First-principles data

r2SCAN+U gives monoclinic FeO₂ in C2 a density of 4.20 g/cm³.
r2SCAN+D4 predicts that triclinic Br₄H₄NP in P1̄ has a density of 2.91 g/cm³ and an energy above competing phases of 20 meV/atom.
PBE predicts that monoclinic MgMnN₄Si₂ in Pc has a density of 3.67 g/cm³, an energy above competing phases of 34 meV/atom and a cohesive energy of 5.36 eV/atom.
r2SCAN predicts that rhombohedral Li₆O₆Os in R3̄ has a density of 4.52 g/cm³, an energy above competing phases of -7 meV/atom and a cohesive energy of 4.54 eV/atom.
PBEsol gives delafossite CoCuO₂ a density of 6.65 g/cm³.
r2SCAN gives orthorhombic AgCs₂Sb in Cmcm a density of 4.84 g/cm³, an energy above competing phases of -22 meV/atom and a cohesive energy of 2.20 eV/atom.
PBE predicts that tetragonal B₂Fe₅P in I4/mcm has a density of 7.21 g/cm³, an energy above competing phases of -1 meV/atom, a cohesive energy of 5.46 eV/atom and a states at Fermi level of 0.88 per eV per atom.
r2SCAN+rVV10 predicts that Hg2TeS in P3221 has a density of 8.38 g/cm³, an energy above competing phases of 32 meV/atom and a cohesive energy of 1.94 eV/atom.